1. AcPdGaSi2 (1 1 0) (I4mm, tetragonal): r2SCAN surface energy γ 1.04 J/m^2
2. PtBeSi (Pnma, orthorhombic): r2SCAN magnetization M 0.00 Bohr magnetons per atom
3. NiAs-type PtPb (10-10): RPBE hydrogen adsorption energy calculated with the RPBE functional -0.43 eV
4. PbFCl-type CaBrF: r2SCAN+rVV10 E_f -3.33 eV atom⁻¹
5. Sr3ScGaO6 (R-3c): r2SCAN density ρ 5.29 g/cm3, E_hull (compound itself excluded from the hull) 19 meV atom⁻¹, E_coh 5.70 eV atom⁻¹
6. NbP2 (1 0 -1) (C2/m, monoclinic): r2SCAN work function Φ 5.32 eV
7. Cs2TeF6 (P31c, trigonal), hydrogen interstitial: r2SCAN+rVV10, against HSE06's band edges H_i donor level below the CBM 2.22 eV, acceptor ionization energy ΔE_A from the valence band edge 3.70 eV, distance of the deepest charge transition level from the closer band edge 2.22 eV
8. AcS (Fm-3m, cubic): PBE E_f -2.02 eV atom⁻¹
9. BaSiP2 (I-42d, tetragonal): r2SCAN magnetization M 0.00 Bohr magnetons per atom
10. CaLaNiCu3 (Cm, monoclinic): r2SCAN density ρ 6.38 g/cm3, E_hull (compound itself excluded from the hull) 52 meV atom⁻¹, E_coh 3.85 eV atom⁻¹, density of states at the Fermi energy 0.45 per eV per atom
11. Pt5Sn (P63/mcm, hexagonal): r2SCAN E_f -0.21 eV atom⁻¹
12. Hf2SnC MAX phase: r2SCAN magnetization M 0.00 Bohr magnetons per atom